Relaxed structures from a DFT study of these cases:
- tetrakis(dimethylamido)zirconium adsorbed on a full inhibitor layer of aniline (bound by aniline + OH* → C6H6N* + H2O; 2.3 per nm²) on hydroxylated monoclinic ZrO2(-111), with 4.5 bridging OH per nm²
- the reaction O-H* + Zr(NMe2)4 → O-Zr(NMe2)3* + HNMe2 (Zr(NMe2)4 = tetrakis(dimethylamido)zirconium) at a full inhibitor layer of aniline (bound by aniline + OH* → C6H6N* + H2O; 2.3 per nm²) on hydroxylated monoclinic ZrO2(-111), with 4.5 bridging OH per nm²
- the reaction [C6H6N]* + Zr(NMe2)4 → NMe2* + [C6H6N]Zr(NMe2)3* (Zr(NMe2)4 = tetrakis(dimethylamido)zirconium) at a full inhibitor layer of aniline (bound by aniline + OH* → C6H6N* + H2O; 2.3 per nm²) on hydroxylated monoclinic ZrO2(-111), with 4.5 bridging OH per nm²
- the reaction Zr(NMe2)4 → Zr(NMe2)3* + NMe2* (Zr(NMe2)4 = tetrakis(dimethylamido)zirconium) at a full inhibitor layer of aniline (bound by aniline + OH* → C6H6N* + H2O; 2.3 per nm²) on hydroxylated monoclinic ZrO2(-111), with 4.5 bridging OH per nm²
- tetrakis(dimethylamido)zirconium adsorbed on a full inhibitor layer of aniline (bound by aniline + OH* → C6H6N* + H2O; 2.3 per nm²), less one molecule per cell, on hydroxylated monoclinic ZrO2(-111), with 4.5 bridging OH per nm²
- the reaction O-H* + Zr(NMe2)4 → O-Zr(NMe2)3* + HNMe2 (Zr(NMe2)4 = tetrakis(dimethylamido)zirconium) at a full inhibitor layer of aniline (bound by aniline + OH* → C6H6N* + H2O; 2.3 per nm²), less one molecule per cell, on hydroxylated monoclinic ZrO2(-111), with 4.5 bridging OH per nm²
- the reaction Zr(NMe2)4 → Zr(NMe2)3* + NMe2* (Zr(NMe2)4 = tetrakis(dimethylamido)zirconium) at a full inhibitor layer of aniline (bound by aniline + OH* → C6H6N* + H2O; 2.3 per nm²), less one molecule per cell, on hydroxylated monoclinic ZrO2(-111), with 4.5 bridging OH per nm²
- the reaction [C6H5N]H* + Zr(NMe2)4 → [C6H5N]Zr(NMe2)3* + HNMe2 (Zr(NMe2)4 = tetrakis(dimethylamido)zirconium) at a full inhibitor layer of aniline (bound by aniline + OH* → C6H6N* + H2O; 2.3 per nm²), less one molecule per cell, on hydroxylated monoclinic ZrO2(-111), with 4.5 bridging OH per nm²

They can include metastable forms and reference structures, such as a clean host or a free molecule. Learned potentials proposed many of the starting structures, and made any amorphous part.

A slab (C26H51N7O75Zr37), relaxed in r2SCAN+rVV10 with the first 45 atoms held:
196
Lattice="11.9703 0 0 -4.9808 11.1149 0 0 0 32.5" pbc="T T F"
H 0.136 2.003 6.001
H 6.455 5.707 6.001
H 0.808 9.414 6
H 7.439 2.711 6.131
H 1.79 6.416 6.131
H -3.862 10.115 6.135
O -0.314 2.757 6.399
O 6.005 6.461 6.4
O 0.357 10.167 6.4
O 7.946 3.331 6.665
O 2.297 7.037 6.664
O -3.355 10.739 6.665
O 10.665 0.424 7.316
O 5.014 4.129 7.315
O -0.636 7.834 7.316
O 4.149 0.677 7.63
O 8.146 0.699 7.563
Zr 9.684 2.355 7.648
O -1.501 4.382 7.631
O 2.496 4.404 7.561
Zr 4.033 6.059 7.648
O -3.155 8.109 7.562
O 4.819 8.087 7.63
Zr -1.617 9.764 7.648
Zr 3.741 2.632 8.046
Zr -1.91 6.337 8.046
Zr 4.411 10.042 8.046
Zr 6.226 0.108 8.101
Zr 0.575 3.813 8.1
Zr 6.894 7.518 8.101
O 1.751 2.014 8.175
O 8.07 5.719 8.178
O 2.42 9.424 8.178
Zr 0.501 0.4 8.405
Zr 6.821 4.106 8.405
Zr 1.17 7.811 8.405
O 5.89 2.14 8.743
O 0.24 5.845 8.743
O 6.559 9.55 8.743
O -0.659 2.231 9.026
O 5.661 5.936 9.027
O 0.01 9.641 9.027
O 8.57 3.07 9.241
O 2.919 6.775 9.241
O -2.731 10.48 9.241
O 3.793 3.011 9.991
O -1.854 6.71 9.984
O 4.464 10.422 9.986
O 6.675 0.187 10.306
O 1.024 3.884 10.325
O 7.346 7.586 10.3
O 0.249 0.325 10.546
O 6.566 4.015 10.54
O 0.918 7.725 10.537
Zr 5.541 2.035 10.865
Zr -0.093 5.733 10.853
Zr 6.226 9.446 10.856
O 4.243 0.466 11.063
O -1.396 4.165 11.096
Zr 6.053 6.026 11.123
O 4.92 7.882 11.059
Zr 0.407 9.735 11.127
Zr -0.268 2.336 11.198
Zr 8.625 3.525 11.271
Zr 2.969 7.245 11.26
Zr -2.691 10.944 11.275
O 9.739 1.731 11.396
O 4.093 5.442 11.399
O -1.55 9.14 11.408
Zr 8.429 0.166 11.57
Zr 2.785 3.871 11.599
Zr -2.874 7.585 11.568
O 1.804 1.859 11.904
O 8.131 5.551 11.872
O 2.485 9.273 11.874
O 7.301 1.985 12.089
O 1.647 5.695 12.082
O -4.01 9.392 12.061
O -1.099 6.65 12.431
O 5.246 10.4 12.45
O 4.554 2.957 12.455
O 6.105 6.468 13.134
O 0.486 10.214 13.13
O -0.253 2.691 13.249
O 8.949 3.573 13.528
O 3.311 7.335 13.457
O -2.385 10.984 13.476
O 8.132 0.053 13.68
O 2.468 3.774 13.707
O -3.175 7.481 13.668
Zr 1.517 1.738 14.033
Zr 7.847 5.431 13.984
Zr 2.23 9.169 14.016
O 0.907 7.616 14.228
O 6.567 3.867 14.349
Zr 7.71 2.025 14.362
Zr 4.545 3.29 14.443
Zr 2.055 5.783 14.375
Zr -1.098 7.025 14.376
Zr -3.62 9.406 14.443
Zr 5.23 10.715 14.414
O 0.266 0.144 14.513
O 5.751 1.455 14.52
O 6.383 8.86 14.505
Zr -0.573 10.986 14.633
O 0.083 5.253 14.722
Zr 5.066 7.25 14.66
Zr -1.269 3.625 14.913
O 4.14 5.321 14.916
O -2.363 5.468 15.032
O -1.497 9.058 15.007
O 9.679 1.579 15.11
O 3.313 1.69 15.095
O 3.995 9.15 15.132
O 0.585 2.743 15.64
O 6.765 6.261 15.649
O 1.157 10.079 15.641
H 7.293 6.85 16.208
H 0.134 7.917 16.366
H 1.115 9.546 16.447
H 1.012 2.963 16.471
N 2.317 6.376 16.474
H 7.61 3.478 16.608
N -3.672 8.869 16.577
H -0.492 1.19 16.711
N 7.41 2.481 16.729
H 5.586 8.771 16.702
H 3.168 5.937 16.806
H 5.652 4.524 16.947
H -2.699 8.824 16.862
C 6.073 2.417 17.169
C 5.248 3.553 17.228
H 8.564 5.067 17.229
N -1.674 3.787 17.252
H 6.571 10.621 17.254
H -1.882 5.928 17.361
C 0.455 7.665 17.366
H 6.146 0.317 17.543
C 1.611 6.882 17.54
C 6.104 8.338 17.548
C 11.634 0.551 17.573
C 5.52 1.19 17.582
C 7.512 8.422 17.625
H 0.254 4.637 17.669
C 9.566 5.009 17.659
H 3.636 10.211 17.749
C 3.952 3.46 17.759
H 3.342 4.35 17.838
H 0.718 0.671 17.885
C -0.425 3.856 18.043
C 4.235 1.113 18.089
H 0.089 2.898 18.074
C 3.44 2.255 18.2
H -1.072 8.863 18.246
H 3.855 0.154 18.429
Zr 8.988 1.971 18.4
H 4.272 7.716 18.434
C -0.224 8.217 18.444
H 2.057 9.747 18.416
N 10.703 0.866 18.619
H 2.446 2.199 18.627
C 5.347 7.764 18.558
H 9.463 5.04 18.749
C 3.029 10.207 18.662
C 8.085 7.984 18.838
C 2.007 6.649 18.877
H -2.811 8.041 18.963
H -0.645 4.114 19.088
H 2.885 6.04 19.068
N 7.867 0.413 19.221
H 6.944 3.865 19.28
H 3.511 9.526 19.379
H 6.079 10.148 19.623
C 5.938 7.314 19.731
C 0.184 7.978 19.749
C 10.972 0.107 19.826
C 1.306 7.177 19.948
C 7.316 7.465 19.866
N 8.748 3.103 20.069
H 6.007 0.018 20.152
C 7.552 3.906 20.19
H -0.05 0.429 20.286
C 7.028 0.361 20.391
H 7.79 4.963 20.365
H 5.342 6.886 20.528
H 10.176 0.249 20.559
H -0.344 8.415 20.587
H 7.807 7.167 20.785
H 6.952 1.341 20.861
H 6.913 3.568 21.021
H 1.654 6.974 20.955
H 10.456 2.544 21.146
H 2.446 10.765 21.135
C 9.54 3.122 21.275
H 9.826 4.15 21.545
H 8.987 2.704 22.131

A slab (C26H51N7O75Zr37), relaxed in r2SCAN+rVV10 with the first 45 atoms held:
196
Lattice="11.9703 0 0 -4.9808 11.1149 0 0 0 32.5" pbc="T T F"
H 0.136 2.003 6.001
H 6.455 5.707 6.001
H 0.808 9.414 6
H 7.439 2.711 6.131
H 1.79 6.416 6.131
H -3.862 10.115 6.135
O -0.314 2.757 6.399
O 6.005 6.461 6.4
O 0.357 10.167 6.4
O 7.946 3.331 6.665
O 2.297 7.037 6.664
O -3.355 10.739 6.665
O 10.665 0.424 7.316
O 5.014 4.129 7.315
O -0.636 7.834 7.316
O 4.149 0.677 7.63
O 8.146 0.699 7.563
Zr 9.684 2.355 7.648
O -1.501 4.382 7.631
O 2.496 4.404 7.561
Zr 4.033 6.059 7.648
O -3.155 8.109 7.562
O 4.819 8.087 7.63
Zr -1.617 9.764 7.648
Zr 3.741 2.632 8.046
Zr -1.91 6.337 8.046
Zr 4.411 10.042 8.046
Zr 6.226 0.108 8.101
Zr 0.575 3.813 8.1
Zr 6.894 7.518 8.101
O 1.751 2.014 8.175
O 8.07 5.719 8.178
O 2.42 9.424 8.178
Zr 0.501 0.4 8.405
Zr 6.821 4.106 8.405
Zr 1.17 7.811 8.405
O 5.89 2.14 8.743
O 0.24 5.845 8.743
O 6.559 9.55 8.743
O -0.659 2.231 9.026
O 5.661 5.936 9.027
O 0.01 9.641 9.027
O 8.57 3.07 9.241
O 2.919 6.775 9.241
O -2.731 10.48 9.241
O 3.798 3.021 9.988
O -1.852 6.727 9.989
O 4.462 10.432 9.991
O 6.682 0.18 10.31
O 1.029 3.884 10.307
O 7.347 7.59 10.307
O 0.249 0.319 10.537
O 6.568 4.021 10.541
O 0.92 7.731 10.54
Zr 5.553 2.032 10.866
Zr -0.101 5.739 10.864
Zr 6.212 9.448 10.871
O 4.249 0.466 11.046
O 4.913 7.878 11.05
Zr -0.259 2.323 11.128
O -1.403 4.174 11.054
Zr 6.061 6.032 11.133
Zr 0.413 9.74 11.134
Zr 8.616 3.539 11.265
Zr 2.967 7.249 11.268
Zr -2.68 10.949 11.262
O 9.752 1.739 11.417
O 4.102 5.442 11.428
O -1.543 9.147 11.427
Zr 8.44 0.163 11.605
Zr 2.786 3.867 11.588
Zr -2.867 7.575 11.588
O 1.81 1.859 11.891
O 8.128 5.57 11.89
O 2.47 9.276 11.906
O 7.304 1.979 12.078
O 1.651 5.69 12.066
O -3.995 9.396 12.057
O 4.539 2.931 12.46
O -1.1 6.652 12.463
O 5.209 10.36 12.466
O -0.186 2.798 13.137
O 6.141 6.528 13.136
O 0.488 10.238 13.151
O 8.94 3.633 13.453
O 3.287 7.339 13.461
O -2.342 11.039 13.466
O 8.13 0.058 13.744
O 2.472 3.763 13.716
O -3.172 7.47 13.712
Zr 1.549 1.755 14.035
Zr 7.859 5.47 14.039
Zr 2.211 9.176 14.057
O 0.239 0.212 14.275
O 6.541 3.91 14.253
O 0.898 7.616 14.324
Zr 7.707 2.076 14.388
Zr 4.555 3.327 14.437
Zr 2.06 5.772 14.362
Zr -1.097 7.02 14.442
Zr -3.591 9.479 14.36
O 6.394 8.9 14.507
Zr 5.219 10.712 14.472
O 5.753 1.479 14.598
Zr -1.248 3.576 14.62
O 0.09 5.18 14.56
Zr 5.084 7.299 14.641
Zr -0.572 10.983 14.655
O 4.124 5.355 14.944
O 9.779 1.662 14.961
O -1.53 9.051 14.977
O -2.344 5.411 15.145
O 3.307 1.723 15.152
O 3.97 9.102 15.156
O 0.424 2.656 15.716
O 6.746 6.38 15.685
O 1.078 10.071 15.726
H 0.951 3.224 16.29
N 7.785 2.693 16.491
H 6.657 5.825 16.473
N 2.051 6.13 16.507
H 0.942 9.446 16.452
N -3.727 9.691 16.5
H 11.566 0.658 16.565
H 5.187 2.274 16.635
H -0.567 5.681 16.713
H 8.721 2.756 16.879
H 2.989 6.188 16.891
H -3.077 9.04 16.933
C 6.214 10.89 17.077
C 5.506 3.169 17.158
C 7.066 9.766 17.206
C 6.897 3.405 17.254
C -0.226 6.554 17.252
C 1.159 6.828 17.287
H 9.339 0.702 17.618
C 4.99 10.944 17.744
H 3.453 1.317 17.784
H 3.526 3.69 17.78
C 4.583 3.92 17.875
H -1.142 3.072 18.003
H -2.176 6.963 18.026
C -1.127 7.244 18.06
C 6.629 8.727 18.052
H 1.872 0.66 18.21
H 1.141 4.187 18.161
C 7.302 4.411 18.162
C 1.58 7.848 18.166
H 7.26 7.852 18.165
H 2.637 8.094 18.2
H 8.364 4.606 18.284
H -1.676 10.763 18.369
C 2.929 0.674 18.506
C 4.576 9.906 18.563
C 5 4.933 18.728
C 5.415 8.802 18.716
C 6.371 5.146 18.883
C -0.691 8.243 18.919
C 0.674 8.534 18.961
C -1.138 3.08 19.114
H 3.627 9.962 19.082
C 1.025 4.093 19.254
H 4.28 5.513 19.294
H 10.214 2.242 19.445
H -1.626 4.016 19.429
H 5.116 7.982 19.362
N 0.193 2.974 19.638
H 0.625 5.056 19.608
H 6.723 5.903 19.577
H -1.387 8.778 19.552
H 1.035 9.313 19.623
H 5.092 1.772 19.659
H 2.039 3.99 19.671
N 3.085 1.131 19.872
H 4.894 0.136 20.303
C 4.46 1.148 20.308
Zr 1.328 1.675 20.785
H -3.302 9.491 20.829
H 6.976 8.997 20.985
H 4.532 1.541 21.324
N -4.606 11.048 21.296
C -4.221 9.663 21.393
H 5.263 10.822 21.478
H 10.868 1.296 21.927
C 11.09 0.218 21.96
H 1.355 4.611 22.074
H -4.045 9.356 22.437
N 1.871 2.63 22.526
C 1.768 4.022 22.896
H 6.12 11.043 23.022
H 2.749 4.445 23.158
H 2.447 0.767 23.314
C 2.389 1.82 23.609
H 1.112 4.165 23.768
H 3.401 2.136 23.904
H 1.754 1.877 24.507

A slab (C26H51N7O75Zr37), relaxed in r2SCAN+rVV10 with the first 45 atoms held:
196
Lattice="11.9703 0 0 -4.9808 11.1149 0 0 0 32.5" pbc="T T F"
H 0.136 2.003 6.001
H 6.455 5.707 6.001
H 0.808 9.414 6
H 7.439 2.711 6.131
H 1.79 6.416 6.131
H -3.862 10.115 6.135
O -0.314 2.757 6.399
O 6.005 6.461 6.4
O 0.357 10.167 6.4
O 7.946 3.331 6.665
O 2.297 7.037 6.664
O -3.355 10.739 6.665
O 10.665 0.424 7.316
O 5.014 4.129 7.315
O -0.636 7.834 7.316
O 4.149 0.677 7.63
O 8.146 0.699 7.563
Zr 9.684 2.355 7.648
O -1.501 4.382 7.631
O 2.496 4.404 7.561
Zr 4.033 6.059 7.648
O -3.155 8.109 7.562
O 4.819 8.087 7.63
Zr -1.617 9.764 7.648
Zr 3.741 2.632 8.046
Zr -1.91 6.337 8.046
Zr 4.411 10.042 8.046
Zr 6.226 0.108 8.101
Zr 0.575 3.813 8.1
Zr 6.894 7.518 8.101
O 1.751 2.014 8.175
O 8.07 5.719 8.178
O 2.42 9.424 8.178
Zr 0.501 0.4 8.405
Zr 6.821 4.106 8.405
Zr 1.17 7.811 8.405
O 5.89 2.14 8.743
O 0.24 5.845 8.743
O 6.559 9.55 8.743
O -0.659 2.231 9.026
O 5.661 5.936 9.027
O 0.01 9.641 9.027
O 8.57 3.07 9.241
O 2.919 6.775 9.241
O -2.731 10.48 9.241
O 3.797 3.019 9.988
O -1.853 6.727 9.988
O 4.462 10.43 9.991
O 6.681 0.18 10.312
O 1.029 3.882 10.306
O 7.346 7.591 10.307
O 0.249 0.318 10.537
O 6.568 4.021 10.541
O 0.919 7.732 10.54
Zr 5.553 2.032 10.865
Zr -0.1 5.739 10.86
Zr 6.212 9.447 10.87
O 4.25 0.465 11.052
Zr -0.26 2.32 11.124
O -1.403 4.175 11.055
Zr 6.06 6.032 11.132
O 4.913 7.878 11.054
Zr 0.412 9.741 11.143
Zr 8.616 3.54 11.264
Zr 2.965 7.248 11.268
Zr -2.679 10.948 11.265
O 9.75 1.739 11.415
O 4.102 5.44 11.426
O -1.545 9.147 11.428
Zr 8.439 0.162 11.604
Zr 2.784 3.869 11.587
Zr -2.87 7.576 11.586
O 1.812 1.855 11.892
O 8.128 5.571 11.889
O 2.469 9.274 11.906
O 7.301 1.979 12.081
O 1.649 5.691 12.062
O -3.995 9.398 12.059
O 4.541 2.932 12.459
O -1.096 6.659 12.459
O 5.211 10.363 12.464
O -0.186 2.794 13.129
O 6.141 6.523 13.138
O 0.48 10.226 13.167
O 8.937 3.633 13.449
O 3.283 7.332 13.463
O -2.338 11.036 13.48
O 8.126 0.053 13.741
O 2.468 3.766 13.71
O -3.172 7.47 13.708
Zr 1.546 1.756 14.035
Zr 7.857 5.468 14.039
Zr 2.212 9.169 14.06
O 0.243 0.207 14.29
O 6.544 3.905 14.257
Zr 7.707 2.071 14.383
Zr 4.555 3.328 14.431
Zr 2.06 5.768 14.372
Zr -1.097 7.019 14.431
O 0.902 7.605 14.36
Zr -3.59 9.476 14.367
O 6.397 8.895 14.502
Zr 5.22 10.708 14.467
O 5.751 1.477 14.625
Zr -1.251 3.574 14.607
O 0.087 5.176 14.551
Zr 5.085 7.296 14.643
Zr -0.572 10.985 14.687
O 9.782 1.654 14.947
O 4.134 5.349 14.94
O -1.531 9.04 14.995
O 3.3 1.741 15.146
O -2.341 5.416 15.141
O 3.976 9.098 15.147
O 0.405 2.661 15.706
O 6.749 6.377 15.686
O 1.106 10.05 15.724
H 0.94 3.249 16.255
H 0.949 9.434 16.45
N 7.824 2.7 16.478
H 6.664 5.819 16.472
N 2.087 6.051 16.523
N -3.744 9.659 16.514
H 11.549 0.629 16.597
H -0.563 5.764 16.605
H 5.207 2.373 16.664
H 8.765 2.713 16.855
H 3.032 6.026 16.892
H -3.109 8.982 16.932
H 4.02 0.395 17.091
C 6.195 10.854 17.095
C 5.576 3.24 17.204
C 7.046 9.729 17.215
C 6.975 3.428 17.27
C -0.169 6.439 17.354
C 1.229 6.61 17.442
H 9.302 0.647 17.62
C 4.956 10.889 17.738
H 3.638 3.789 17.919
H -0.903 9.918 17.911
H 1.527 3.722 18.031
C 4.701 3.989 17.979
C 6.603 8.678 18.044
C -1.207 10.969 18.037
H -2.299 10.986 18.109
H 6.247 0.873 18.195
H 1.451 1.949 18.197
C 7.441 4.398 18.188
H -2.095 6.77 18.221
H 7.236 7.804 18.154
H 8.512 4.558 18.278
C -1.028 6.954 18.318
C 1.707 7.353 18.542
C 4.526 9.828 18.521
H 2.777 7.511 18.631
C 1.276 2.895 18.722
C 5.374 8.733 18.681
C 5.178 4.963 18.849
H 0.191 2.966 18.911
C 6.558 5.141 18.959
H 3.558 9.858 19.006
H 1.188 10.447 19.05
C 5.843 0.383 19.095
N 4.402 0.481 19.163
H 5.074 7.901 19.311
C -0.533 7.658 19.407
H 4.493 5.532 19.466
C 0.845 7.849 19.506
H 6.954 5.869 19.66
N 2.045 2.978 19.938
H 2.197 5.089 19.94
H 6.31 0.848 19.967
H -1.199 8.051 20.161
H 6.762 10.656 20.27
H 1.251 8.391 20.353
Zr 3.15 1.364 20.59
C 1.883 4.259 20.59
H -3.305 9.074 20.634
H -0.033 1.226 20.793
H 5.266 3.031 20.832
H 0.83 4.452 20.85
C 0.227 0.193 21.03
N 1.665 0.033 21.079
H -1.848 9.692 21.441
C -2.939 9.788 21.391
H 2.471 4.3 21.51
C 5.262 2.818 21.912
H 6.754 11.055 21.996
H 6.262 2.432 22.163
N 4.21 1.882 22.255
H 5.139 3.785 22.424
H -3.341 9.466 22.364
C 4.16 1.576 23.663
H 3.358 0.864 23.865
H 5.105 1.139 24.018
H 3.974 2.476 24.268

A slab (C18H27N3O75Zr36), relaxed in r2SCAN+rVV10 with the first 45 atoms held:
159
Lattice="11.9703 0 0 -4.9808 11.1149 0 0 0 27.5" pbc="T T F"
H 0.136 2.003 6.001
H 6.455 5.707 6.001
H 0.808 9.414 6
H 7.439 2.711 6.131
H 1.79 6.416 6.131
H -3.862 10.115 6.135
O -0.314 2.757 6.399
O 6.005 6.461 6.4
O 0.357 10.167 6.4
O 7.946 3.331 6.665
O 2.297 7.037 6.664
O -3.355 10.739 6.665
O 10.665 0.424 7.316
O 5.014 4.129 7.315
O -0.636 7.834 7.316
O 4.149 0.677 7.63
O 8.146 0.699 7.563
Zr 9.684 2.355 7.648
O -1.501 4.382 7.631
O 2.496 4.404 7.561
Zr 4.033 6.059 7.648
O -3.155 8.109 7.562
O 4.819 8.087 7.63
Zr -1.617 9.764 7.647
Zr 3.741 2.632 8.046
Zr -1.91 6.337 8.046
Zr 4.411 10.042 8.046
Zr 6.226 0.108 8.101
Zr 0.575 3.813 8.1
Zr 6.894 7.518 8.101
O 1.751 2.014 8.175
O 8.07 5.719 8.178
O 2.42 9.424 8.178
Zr 0.501 0.4 8.405
Zr 6.821 4.106 8.405
Zr 1.17 7.811 8.405
O 5.89 2.14 8.743
O 0.24 5.845 8.743
O 6.559 9.55 8.743
O -0.659 2.231 9.026
O 5.661 5.936 9.027
O 0.01 9.641 9.027
O 8.57 3.07 9.241
O 2.919 6.775 9.241
O -2.731 10.48 9.241
O 3.795 3.022 9.989
O -1.854 6.723 9.99
O 4.468 10.433 9.99
O 6.678 0.181 10.309
O 1.03 3.885 10.31
O 7.349 7.587 10.309
O 0.25 0.321 10.54
O 6.57 4.026 10.538
O 0.917 7.727 10.542
Zr 5.544 2.038 10.871
Zr -0.098 5.738 10.866
Zr 6.219 9.443 10.864
O 4.244 0.468 11.047
Zr -0.256 2.329 11.132
O -1.401 4.171 11.055
Zr 6.061 6.029 11.131
O 4.916 7.88 11.053
Zr 0.411 9.739 11.133
Zr 8.619 3.539 11.263
Zr 2.966 7.247 11.265
Zr -2.681 10.951 11.265
O 9.757 1.738 11.426
O 4.103 5.446 11.418
O -1.549 9.145 11.424
Zr 8.435 0.166 11.589
Zr 2.794 3.871 11.597
Zr -2.864 7.571 11.589
O 1.803 1.865 11.899
O 8.128 5.563 11.9
O 2.476 9.278 11.889
O 7.307 1.988 12.06
O 1.653 5.686 12.073
O -4 9.393 12.066
O 4.544 2.953 12.462
O -1.112 6.642 12.46
O 5.219 10.356 12.464
O 6.132 6.515 13.14
O 0.486 10.231 13.14
O -0.187 2.808 13.157
O 8.956 3.623 13.47
O 3.284 7.338 13.452
O -2.351 11.04 13.458
O 8.133 0.063 13.717
O 2.482 3.764 13.73
O -3.178 7.469 13.72
Zr 1.554 1.761 14.041
Zr 7.861 5.464 14.043
Zr 2.203 9.173 14.036
O 0.247 0.205 14.323
O 6.558 3.92 14.284
O 0.888 7.614 14.268
Zr 7.705 2.068 14.367
Zr 2.055 5.776 14.378
Zr -1.097 7.023 14.44
Zr -3.581 9.48 14.361
Zr 5.221 10.705 14.446
O 5.727 1.487 14.501
Zr 4.547 3.309 14.47
Zr -1.248 3.569 14.646
O 0.091 5.184 14.566
Zr 5.072 7.295 14.629
O 6.402 8.904 14.564
Zr -0.564 11.002 14.654
O 9.769 1.64 15.007
O 4.125 5.373 14.956
O -1.521 9.054 14.956
O 3.302 1.695 15.143
O 3.97 9.112 15.141
O -2.349 5.416 15.158
O 0.448 2.698 15.709
O 6.734 6.376 15.721
O 1.102 10.076 15.685
H 7.236 6.988 16.272
H 11.473 0.4 16.543
N 7.532 2.289 16.514
N 2.102 6.338 16.494
H 0.988 9.497 16.453
N -3.656 9.585 16.523
H 0.494 2.259 16.562
H 5.866 4.364 16.62
H -0.455 5.731 16.702
H 8.133 1.574 16.914
H 3.036 6.491 16.859
H -2.892 9.068 16.947
C 5.476 3.455 17.067
C 6.326 2.329 17.177
C -0.188 6.648 17.208
C 6.268 10.691 17.214
C 1.177 7.009 17.25
C 7.221 9.657 17.353
H 3.585 4.342 17.563
C 4.214 3.464 17.669
H 9.437 0.47 17.916
C 5.853 1.242 17.942
H -2.175 6.983 17.902
C -1.148 7.333 17.943
H 6.486 0.366 18.04
C 5.139 10.749 18.025
C 1.52 8.086 18.101
H 2.562 8.385 18.173
C 3.757 2.37 18.389
C 6.973 8.701 18.361
C 4.598 1.266 18.529
H 7.692 7.9 18.514
C -0.799 8.414 18.744
H 2.774 2.375 18.841
C 0.55 8.763 18.828
C 4.901 9.78 18.99
H 4.263 0.404 19.096
C 5.836 8.759 19.152
H -1.548 8.948 19.317
H 0.853 9.58 19.475
H 4.025 9.833 19.624
H 5.681 8 19.91
